Calculated properties

With r²SCAN+rVV10, we obtain for RbMnAuS$_2$ [Cmme, #67] an electron mass parallel to the a-axis of 0.62 m_0, an effective mass of electrons along the crystallographic c axis of 0.62 m_0 and an electron effective mass along b of 0.67 m_0. Calculations on alpha-cadmium metaphosphate with DFT-r2SCAN yield a first-neighbor distance r(P–O) of 1.48 angstrom and a first-neighbor distance r(Cd–O) of 2.18 angstrom. Calculations on Fr$_2$KYbF$_6$ [Fm$\bar{3}$m, #225] with r²SCAN shifted to the HSE06 gap yield a long-wavelength refractive index of 1.43, an ion-clamped dielectric constant of 2.05, a refractive index at 589 nm of 1.44, an Abbe value of 150, an E$_{onset}$ (direct absorption, α = 1/μm) of 9.01 eV and a computed offset of the absorption onset above the band gap of 2.23 eV. Calculations on MgCd$_5$P$_2$Cl$_6$ [P$\bar{3}$m1, #164] with r²SCAN+rVV10 yield a V/N of 24.9 Å³ per atom. Calculations on LiCd2InS4 [Cm] with DFT-r2SCAN yield an E(VB) − E(VB−1) of 0.02 eV. With r²SCAN+rVV10, we obtain for PbMgI$_4$ [C2/m, #12] a computed minimum vertical band gap in the presence of SOC of 2.39 eV. Calculations on CaAu$_4$Si$_2$ [Cmmm, #65] with DFT-r2SCAN yield a Si–Si nearest-neighbor distance of 2.37 angstrom, a first-neighbor distance r(Au–Si) of 2.47 angstrom and a first-neighbor distance r(Ca–Au) of 3.17 angstrom. Calculations on Eu$_2$Cu(SO$_4$)$_2$(OH)$_4$ [P2$_1$/c, #14] with DFT-r2SCAN yield a bulk-to-shear modulus ratio of 2.21, a P-wave velocity V$_P$ of 4.85 km/s, a shear sound velocity of 2.58 km/s, a mean sound velocity v$_m$ of 2.88 km/s, a θ$_D$ of 385 K and a minimum lattice thermal conductivity of 1.1 W/(m K). With r²SCAN+U, we obtain for Sr3NiInO6 [C2/c] an electron effective mass along b of 2.9 m_0 and an electron mass parallel to the a-axis of 3.0 m_0. Calculations on RbHfH$_2$Cl$_8$ [P$\bar{1}$, #2] with r²SCAN+rVV10 shifted to the HSE06 gap yield a computed offset of the absorption onset above the band gap of 0.12 eV, an E$_{onset}$ (direct absorption, α = 10/μm) of 2.08 eV and a η$_{max}$ of an ideal 0.5 μm thick solar cell (direct transitions only) of 21.7 %. Calculations on CsPd2F5 [Imma] with DFT-r2SCAN yield a DOS effective mass m$_d$* of the conduction band of 11 m_0, a conduction-band effective DOS at 300 K of 9.8e+20 per cm³, an energy offset of the next same-spin conduction band of 0.00 eV, a hole mass of 1.4 m_0, a hole density-of-states effective mass of 3.9 m_0 and an effective density of states in the valence band at 300 K of 1.9e+20 per cm³. With DFT-r2SCAN, we obtain for Y$_3$MgRhIr$_2$In$_2$ [Amm2, #38] a ρλ product along the least favorable axis of 29.7 ×10⁻¹⁶ Ω m².